First-principles data

When the reaction CoCp(CO)2 → Co(C5H5)(CO)* + CO* (CoCp(CO)2 = dicarbonyl(cyclopentadienyl)cobalt) at a full inhibitor layer of acetylacetone (enol) (bound by Hacac → C5H7O2* + ½ H2; 2.7 per nm²) on bare Cu(111) (1.48 nm² cell) is calculated with rev-vdW-DF2//r2SCAN+rVV10 (remark: not checked against measurements; a higher saddle may lie on the way; the inhibitors move aside, over an unknown barrier), the ΔE‡ relative to the separated reactants is -0.02 eV, the activation barrier from the adsorbed state is 0.30 eV and the ΔE‡ shift of the TS level by the inhibitor (inhibited − uninhibited, best site on each) is 0.58 eV.